compound, symmetry, method, interband ε_2 at 3 eV, interband ε_2 at 5 eV
Zn2Rh2Sr, No. 139, r2SCAN, 9.9, 5.0